Computed values

Task: estimate the r²SCAN result for BaMgAu2Ga2 [P-3m1].
Answer: B0 66 GPa

Task: estimate the r²SCAN result for rhombohedral MgRh₃Ge₇ [R3̄c].
Answer: unscreened Drude plasma energy 2.91 eV, minimum Drude plasma frequency over polarization directions 2.35 eV, first (lowest) plasmon energy 18.18 eV, αs (opaque sample) 45 %, daylight transmittance of a 10 nm film 19 % and spectral width of the hyperbolic regime 0.00 eV

Task: estimate the r²SCAN result for orthorhombic Dy₂TiO₅.
Answer: B0 152 GPa

Task: estimate the r²SCAN+rVV10 result for monoclinic K₃LaPu₂S₆ [C2/m].
Answer: atomic volume 27 A^3/atom

Task: estimate the r²SCAN result for cubic Er₂(CO₃)₃ [I2₁3].
Answer: C–O nearest-neighbor distance 1.27 angstrom and Er–O nearest-neighbor distance 2.31 angstrom

Q: What does r²SCAN+U give for triclinic CoCr₂Ti₃(PO₄)₆ [P1]?
A: The opposite-spin valence band edge below the VBM is 1.14 eV and the onset of opposite-spin states above the bottom of the conduction band is 0.02 eV.

Task: estimate the r²SCAN result for tetragonal Ta₅GaSn₂ [I4/mcm].
Answer: absorptive part ε2 of the interband dielectric function averaged from 800 to 2500 nm 33

Task: estimate the r²SCAN result for orthorhombic Mg₁₄AgGa [Amm2].
Answer: interband ε2 at 3 eV 2.9 and interband ε2 at 5 eV 0.66

Task: estimate the r²SCAN result for YSc6S8 [Fm-3m].
Answer: real part of the dielectric constant at a wavelength of 633 nm -1.8 and imaginary dielectric function ε2(633 nm) 1.4

Task: estimate the r²SCAN result for La5Cu [C2/m].
Answer: La–Cu nearest-neighbor distance 3.06 angstrom and NN La–La separation 3.55 angstrom

Q: What does r²SCAN give for tetragonal YPt₃B [P4mm]?
A: The electronic density of states N(EF) with SO coupling is 0.17 per eV per atom and the spin-orbit-corrected cohesive energy E_coh is 6.11 eV atom⁻¹.

Q: What does r²SCAN+U give for trigonal Sr₃Mn₂NbO₉ [P3̄m1]?
A: The 3d-projected electron count per Mn site in the occupied bands is 4.8, the occupied Mn 3d band center relative to the valence band maximum is -4.60 eV, the 4d-projected electron count per Nb site in the occupied bands is 2.6, the occupied Nb 4d band center relative to the valence band maximum is -5.18 eV, the 2p-projected electron count per O site in the occupied bands is 5.1 and the occupied O 2p band center relative to the valence band maximum is -3.52 eV.

Task: estimate the r²SCAN+rVV10 result for tetragonal PuAuBi₂ [P4/nmm].
Answer: small-sphere absorption in water over the 400–700 nm range 14 μm²/μm³ and small-sphere absorption in water over the 700–1350 nm range 4.4 μm²/μm³

Q: What does r²SCAN+rVV10 give for Rb3NpV2Se6 [C2/m]?
A: The electronic density of states N(EF) with SO coupling is 0.57 per eV per atom.

Q: What does r²SCAN give for tetragonal Ca₂BN₂ [I4/mmm]?
A: The reflectivity (450 nm) is 12 %, the reflectivity (550 nm) is 34 %, the reflectivity (633 nm) is 29 % and the reflectivity (650 nm) is 29 %.

Task: estimate the r²SCAN+U+rVV10 result for monoclinic CrI₂Br [C2/m].
Answer: local magnetic moment on Cr 3.04 Bohr magnetons, local magnetic moment on I -0.10 Bohr magnetons and local magnetic moment on Br -0.06 Bohr magnetons

Task: estimate the r²SCAN result for orthorhombic LaPd₃Ge [Cmcm].
Answer: Pd–Ge nearest-neighbor distance 2.43 angstrom and La–Pd nearest-neighbor distance 3.01 angstrom

Task: estimate the r²SCAN+rVV10 result for rhombohedral KScTeSe [R3m].
Answer: hole effective mass mh* in the (001) plane 0.35 m0 and hole effective mass along c 3.5 m0

Task: estimate the r²SCAN+U result for rhombohedral Mn₆SbO₁₂ [R3̄].
Answer: electric field gradient Vzz at Sb 2.06 ×10²¹ V/m², (Vxx − Vyy)/Vzz at the Sb site 0.00, magnitude of CQ(Sb) 27.1 MHz and highest nuclear quadrupole resonance frequency of antimony 8.13 MHz

Task: estimate the r²SCAN+rVV10 result for monoclinic Rb₂SrCeTe₄ [P2/m].
Answer: distance to the convex hull 48 meV per atom, E_coh per atom 3.80 eV atom⁻¹, density 4.74 g/cm3 and SOC-corrected formation energy -1.554 eV atom⁻¹

Q: What does r²SCAN give for K3Ca2HfO6 [C2/m]?
A: The atomic volume is 15 A^3/atom.

Task: estimate the r²SCAN result for Sr4Pt3Ge [Pmm2].
Answer: 5d-projected electron count per Pt site in the occupied bands 9.4, DOS-weighted average of E − EF over occupied Pt 5d states -2.70 eV, 4s-projected electron count per Ge site in the occupied bands 1.7, DOS-weighted average of E − EF over occupied Ge 4s states -8.44 eV, 4p-projected electron count per Ge site in the occupied bands 3.6 and DOS-weighted average of E − EF over occupied Ge 4p states -2.21 eV

Task: estimate the r²SCAN result for monoclinic Mg₃In₄Sn₄ [C2/m].
Answer: elastic tensor component C11 60.2 GPa, elastic tensor component C12 40.3 GPa, elastic tensor component C13 26.7 GPa, elastic tensor component C22 68.5 GPa, elastic tensor component C23 24.5 GPa and elastic tensor component C33 100 GPa

Q: What does r²SCAN+rVV10 shifted to the HSE06 gap give for Cs3Mg2Br5Cl2 [I4/mmm]?
A: The n∞ is 1.75, the high-frequency dielectric constant is 3.05, the n at 589 nm is 1.78, the birefringence Δn at long wavelengths is 0.004, the Δn at 589 nm is 0.005 and the Vd is 37.